Computed values

| Crystal | Space group | System | Theory | Remark | Result |
|---|---|---|---|---|---|
| CaAgO2 | C2/m | - | DFT-PBEsol | - | cell volume per atom 13.1 Å^3/atom |
| CsYZnSe3 | Cmcm | - | vdW-DF3-opt2 | - | E_f -1.46 eV per atom |
| Nb2WSi6 | C222 | - | PET-OMat-S (machine-learned potential) | without LO-TO splitting | maximum zone-center phonon frequency (no LO-TO splitting) 410 1/cm |
| AgGa2Al5 | Fmmm | - | DFT-HSE06 | - | calculated E_g 0.00 eV |
| CrRh4CuGa2 | P4/mmm | 2.5 GPa | DFT-HSE06 | - | density of states N(E) averaged over approximately E_F ± 0.4 eV 0.266 states/eV per atom; maximum atom-resolved spin moment 3.013 μ_B |
| Al2Se5 | I4/m | (001) biaxial strain, ε = +0.5% | r2SCAN+D3(BJ)-ATM | - | static ε_r 21.9 |
| Ti3MoIr2 | Cmmm | (001) biaxial strain, ε = -1% | DFT-HSE06 | without LO-TO splitting | maximum zone-center phonon frequency (no LO-TO splitting) 315 1/cm |
| Ta2ZnAl | Amm2 | +3% biaxial strain in the (001) plane, other dimensions held | DFT-r2SCAN | - | density of states N(E) averaged over approximately E_F ± 0.2 eV 0.447 states/eV per atom; ⟨v_F⟩ 4.160 10⁵ m/s; strain energy per atom 36.34 meV per atom; mean in-plane stress σ_∥ (positive = tensile) 11.18 GPa |